| formula | case | theory | remark | binding energy (positive if bound) relative to 2 separate atoms of interstitial F 5.9 Å into the amorphous SiO2 (Fermi level at the VBM of orthorhombic Hf0.5Zr0.5O2) [eV] | binding energy (positive if bound) relative to 2 separate atoms of interstitial F 5.9 Å into the amorphous SiO2 (Fermi level at mid-gap of orthorhombic Hf0.5Zr0.5O2) [eV] |
|---|---|---|---|---|---|
| (V_O + 2F) defect near the interface of orthorhombic Hf0.5Zr0.5O2(100) on an amorphous SiO2 layer | 5.7 Å into the a-SiO2 from interface 1 | HSE06 | one site in one model; includes a wider rearrangement of the stack; not checked against measurements | 6.53 | 6.53 |